crystal, case, method, remark, result
amorphous GeS2, "one NH3 molecule, at one cell's lowest site, centred 2.07 Å from the nearest atom of the undisturbed glass, closest contact N to Ge 1.98 Å, at rest", r2SCAN+rVV10, a learned potential made the glass; bonds of the glass change, harmonic wavenumber of the guest with the glass held still (7th highest mode) 870 cm-1; harmonic wavenumber of the guest with the glass held still (8th highest mode) 840 cm-1; harmonic wavenumber of the guest with the glass held still (9th highest mode) 430 cm-1; harmonic wavenumber of the guest with the glass held still (10th highest mode) 310 cm-1; harmonic wavenumber of the guest with the glass held still (11th highest mode) 260 cm-1; harmonic wavenumber of the guest with the glass held still (12th highest mode) 190 cm-1
TiSi2O6 glass, "one Cl2 molecule, at one cell's lowest site, centred 2.89 Å from the nearest atom of the undisturbed glass, closest contact Cl to O 2.83 Å, at rest", r2SCAN+rVV10, "a learned potential made the glass; for the intact gas, which may also react with the glass", harmonic wavenumber of the guest with the glass held still (highest mode) 540 cm-1; harmonic wavenumber of the guest with the glass held still (2nd highest mode) 130 cm-1; harmonic wavenumber of the guest with the glass held still (3rd highest mode) 110 cm-1; harmonic wavenumber of the guest with the glass held still (4th highest mode) 90 cm-1; harmonic wavenumber of the guest with the glass held still (5th highest mode) 70 cm-1; harmonic wavenumber of the guest with the glass held still (6th highest mode) 40 cm-1